DFT results

Crystal; Case; Functional; Remark; Result
W substituting for Co at the Σ3 (112)[1-10] symmetric tilt grain boundary of fluorite CoSi2; 0.96 solute atoms/nm²; GGA-PBEsol; not checked against measurements; segregation energy from the same sort of site in bulk CoSi2 (negative if bound) (most stable site) -1.08 eV
BF3 adsorbed on bare hexagonal La2O3(0001); coverage 0.83 per nm², intact; r2SCAN+rVV10; -; "net Bader charge on the adsorbate -0.07 e; vacuum level shift on adsorption 0.80 eV"